- Al1 S6 Y3 (Cmc2₁), temperature: 300, mass of: S, mass: 16.0: Boltzmann equation in r2SCAN, with S's mass set to 16 wave-like tunneling fraction of the lattice thermal conductivity at 300 K from the Boltzmann transport equation in r2SCAN with the mass of one element altered 5.25 %, relative weight of four-phonon processes in the scattering of heat-conducting phonons at 300 K after changing the mass of one atomic species (r2SCAN Boltzmann transport) 4.9 %, Λ50 at 300 K (phonon BTE, r2SCAN, mass of one element changed) 74.4 nm, a-axis lattice thermal conductivity κ_lat at 300 K with mass substitution on one element (r2SCAN, phonon BTE) 5.06 W/mK, b-axis lattice thermal conductivity at 300 K (BTE, r2SCAN) with the atomic mass of one element changed 3.48 W/mK, lattice thermal conductivity along the c axis at 300 K (BTE, r2SCAN, one element's mass modified) 5.22 W/mK
- KZnSb (P63/mmc): DFT-r2SCAN r2SCAN electron-phonon coupling constant λ at a doping of 0.1 holes per atom 0.28, logarithmic average frequency of the Eliashberg function α²F(ω) from r2SCAN with 0.1 doped holes per atom 10.0 meV, r2SCAN superconducting transition temperature from anisotropic theory with 0.1 holes per atom 0.4 K, r2SCAN superconducting transition temperature at a doping of 0.1 holes per atom 0.0 K
- O7 Ta2 Zr1 (Pa3̄): DFT-HSE06 E_form -3.06 eV per atom
- Cs2 Mg3 P4 Sn1(100) surface (Cm): DFT-r2SCAN (remark: may be polar) surface energy σ 0.37 J m⁻²